* Y6Ga2Al (space group Immm): r2SCAN mean Bader basin volume (Y) 22.6 Å³, mean Bader basin volume (Ga) 32.3 Å³, mean Bader basin volume (Al) 44.9 Å³
* CaLaNi2Pt6B2 (space group Cmmm): r2SCAN mean Bader basin volume (Ca) 13.8 Å³, mean Bader basin volume (La) 18.5 Å³, mean Bader basin volume (Ni) 13.4 Å³, mean Bader basin volume (Pt) 19.4 Å³, mean Bader basin volume (B) 6.5 Å³
* Tl2P2S6 (space group Immm, No. 71): r2SCAN mean Bader basin volume (Tl) 30.4 Å³, mean Bader basin volume (P) 10.0 Å³, mean Bader basin volume (S) 29.2 Å³
* calcium iron oxide (CaFe3O5) (space group Cmcm, No. 63): r²SCAN+U mean Bader basin volume (Ca) 10.9 Å³, mean Bader basin volume (Fe) 8.2 Å³, mean Bader basin volume (O) 12.2 Å³
* calcium indium bismuth antimonide (Ca2InBiSb) (space group P21/m, No. 11): r²SCAN+rVV10 mean Bader basin volume (Ca) 15.7 Å³, mean Bader basin volume (In) 27.4 Å³, mean Bader basin volume (Bi) 44.1 Å³, mean Bader basin volume (Sb) 50.3 Å³
* calcium titanium selenide (CaTi4Se8) (space group R-3m, No. 166): r2SCAN mean Bader basin volume (Ca) 14.1 Å³, mean Bader basin volume (Ti) 9.9 Å³, mean Bader basin volume (Se) 32.6 Å³
* HfZrTiNiPd3As4 (space group Pm, No. 6): r2SCAN mean Bader basin volume (Hf) 13.6 Å³, mean Bader basin volume (Zr) 13.8 Å³, mean Bader basin volume (Ti) 10.5 Å³, mean Bader basin volume (Ni) 13.3 Å³, mean Bader basin volume (Pd) 18.1 Å³, mean Bader basin volume (As) 20.5 Å³
* Zn4B2S6O25 (space group P-3, No. 147): r2SCAN mean Bader basin volume (Zn) 8.8 Å³, mean Bader basin volume (B) 1.1 Å³, mean Bader basin volume (S) 3.4 Å³, mean Bader basin volume (O) 14.3 Å³
* BaCl2F8 (space group I-4, No. 82): r2SCAN mean Bader basin volume (Ba) 23.5 Å³, mean Bader basin volume (Cl) 15.2 Å³, mean Bader basin volume (F) 14.5 Å³
* barium iron nitride (Ba2Fe2N3) (space group Cmce, No. 64): r2SCAN mean Bader basin volume (Ba) 25.4 Å³, mean Bader basin volume (Fe) 14.7 Å³, mean Bader basin volume (N) 15.8 Å³
* AgCrO3F (space group C2/m): r2SCAN mean Bader basin volume (Ag) 19.4 Å³, mean Bader basin volume (Cr) 7.2 Å³, mean Bader basin volume (O) 15.6 Å³, mean Bader basin volume (F) 14.7 Å³
* Pt-Sn-Bi compound Pt6SnBi (space group P4/mmm, No. 123): r2SCAN mean Bader basin volume (Pt) 17.6 Å³, mean Bader basin volume (Sn) 13.4 Å³, mean Bader basin volume (Bi) 16.9 Å³
* LaCu2Al2 (space group I4/mmm): r2SCAN mean Bader basin volume (La) 22.0 Å³, mean Bader basin volume (Cu) 23.0 Å³, mean Bader basin volume (Al) 12.6 Å³
* cobalt protactinium fluoride (CoPaF6) (space group R-3, No. 148): r²SCAN+U mean Bader basin volume (Co) 9.1 Å³, mean Bader basin volume (Pa) 18.3 Å³, mean Bader basin volume (F) 16.5 Å³
* Ba-Rh-Pd compound Ba8Rh2Pd (space group C2/m, No. 12): r2SCAN mean Bader basin volume (Ba) 44.9 Å³, mean Bader basin volume (Rh) 42.5 Å³, mean Bader basin volume (Pd) 46.3 Å³
* Yb-Au-Al compound YbAu3Al7 (space group R-3c, No. 167): r2SCAN mean Bader basin volume (Yb) 16.0 Å³, mean Bader basin volume (Au) 36.1 Å³, mean Bader basin volume (Al) 10.3 Å³